{"formula": "Ba3PS", "sg": "P21/m", "xc": "r2SCAN+rVV10", "incompressibility [GPa]": 23}
{"formula": "Ba4Cu", "sg": "Cmce", "xc": "r2SCAN+rVV10", "incompressibility [GPa]": 11}
{"formula": "Hf3Co2Si3", "sg": "Cmcm", "xc": "DFT-r2SCAN", "incompressibility [GPa]": 178}
{"formula": "RhPt2Zn5", "sg": "I4/mmm", "xc": "DFT-r2SCAN", "incompressibility [GPa]": 167}
{"formula": "ordered Hf0.25Zr0.75Co2", "sg": "R3m", "xc": "DFT-r2SCAN", "incompressibility [GPa]": 170}
{"formula": "BaRh2In2", "sg": "P4/nmm", "xc": "DFT-r2SCAN", "incompressibility [GPa]": 81}
{"formula": "Ni6Si5", "sg": "P21/m", "xc": "DFT-r2SCAN", "incompressibility [GPa]": 178}
{"formula": "VMo5Al2", "sg": "P-4m2", "xc": "DFT-r2SCAN", "incompressibility [GPa]": 228}
{"formula": "Y6NiS5", "sg": "C2/m", "xc": "DFT-r2SCAN", "incompressibility [GPa]": 83}
{"formula": "C6H16I4N2Pb", "sg": "P21/c", "xc": "r2SCAN+rVV10", "incompressibility [GPa]": 14}
{"formula": "Sr3Ir2As4", "sg": "C2/m", "xc": "DFT-r2SCAN", "incompressibility [GPa]": 50}
{"formula": "C7H6N2", "sg": "P21", "xc": "r2SCAN+rVV10", "incompressibility [GPa]": 13}
{"formula": "Fe2Rh6Ir", "sg": "C2/m", "xc": "DFT-r2SCAN", "incompressibility [GPa]": 251}
{"formula": "Ta2V3Mn", "sg": "P63/mmc", "xc": "DFT-r2SCAN", "incompressibility [GPa]": 228}
{"formula": "YCu4Ga6", "sg": "P-6m2", "xc": "DFT-r2SCAN", "incompressibility [GPa]": 103}
{"formula": "HfNbCr", "sg": "Imma", "xc": "DFT-r2SCAN", "incompressibility [GPa]": 126}
{"formula": "MnNi2Au", "sg": "P4/mmm", "xc": "DFT-r2SCAN", "incompressibility [GPa]": 170}
{"formula": "cadmium diphosphide", "sg": "I4122", "xc": "DFT-r2SCAN", "incompressibility [GPa]": 53}
{"formula": "Zr2IrCu", "sg": "P21/m", "xc": "DFT-r2SCAN", "incompressibility [GPa]": 152}
{"formula": "LaMgZn2Ga2", "sg": "P-3m1", "xc": "DFT-r2SCAN", "incompressibility [GPa]": 70}
{"formula": "BaAgBi", "sg": "P63/mmc", "xc": "r2SCAN+rVV10", "incompressibility [GPa]": 41}
{"formula": "MnP-type palladium monosilicide", "xc": "DFT-r2SCAN", "incompressibility [GPa]": 163}
{"formula": "Pr2Rh3Si", "sg": "R-3m", "xc": "DFT-r2SCAN", "incompressibility [GPa]": 142}
{"formula": "Ti3Co4Sn", "sg": "P4/mmm", "xc": "DFT-r2SCAN", "incompressibility [GPa]": 165}